First-principles data

dysprosium chloride (DyCl₃) (C2/m, monoclinic), temperature: 300 by r2SCAN+rVV10 -> largest principal value of the lattice thermal conductivity tensor at 300 K from r²SCAN with van der Waals interactions 1.2 W m-1 K-1, direction-averaged phonon thermal conductivity of the isotopically pure crystal at 300 K from the Boltzmann transport equation with r2SCAN 0.94 W m-1 K-1, 4ph scattering rate Γ_4ph normalised by the total rate for heat-carrying modes at 300 K (BTE with r2SCAN force constants) 29 %, phonon mean free path at which the normalized cumulative κL reaches 0.5 (BTE with r2SCAN, T = 300 K) 10.2 nm
Ga1 S3 Zr1 (P3m1, trigonal), temperature: 300 by r2SCAN+rVV10 -> largest principal value of the lattice thermal conductivity tensor at 300 K from r²SCAN with van der Waals interactions 20.5 W m-1 K-1, direction-averaged phonon thermal conductivity of the isotopically pure crystal at 300 K from the Boltzmann transport equation with r2SCAN 14.59 W m-1 K-1, 4ph scattering rate Γ_4ph normalised by the total rate for heat-carrying modes at 300 K (BTE with r2SCAN force constants) 8 %, phonon mean free path at which the normalized cumulative κL reaches 0.5 (BTE with r2SCAN, T = 300 K) 71.8 nm
Cl1 Nb1 Se1 (P6₃mc, hexagonal), temperature: 300 by r2SCAN+D4 -> largest principal value of the lattice thermal conductivity tensor at 300 K from r²SCAN with van der Waals interactions 42.0 W m-1 K-1, maximum-to-minimum directional phonon thermal conductivity ratio at 300 K from vdW-corrected r²SCAN 24.9, direction-averaged phonon thermal conductivity of the isotopically pure crystal at 300 K from the Boltzmann transport equation with r2SCAN 30.15 W m-1 K-1, mode-averaged phonon linewidth normalized by frequency at 300 K in r2SCAN with van der Waals corrections 0.3 %, 4ph scattering rate Γ_4ph normalised by the total rate for heat-carrying modes at 300 K (BTE with r2SCAN force constants) 3 %, phonon mean free path at which the normalized cumulative κL reaches 0.5 (BTE with r2SCAN, T = 300 K) 96.5 nm
ErOCl (R-3m), temperature: 300 by r2SCAN+rVV10 -> largest principal value of the lattice thermal conductivity tensor at 300 K from r²SCAN with van der Waals interactions 19.6 W m-1 K-1, direction-averaged phonon thermal conductivity of the isotopically pure crystal at 300 K from the Boltzmann transport equation with r2SCAN 13.77 W m-1 K-1, 4ph scattering rate Γ_4ph normalised by the total rate for heat-carrying modes at 300 K (BTE with r2SCAN force constants) 4 %, phonon mean free path at which the normalized cumulative κL reaches 0.5 (BTE with r2SCAN, T = 300 K) 44.5 nm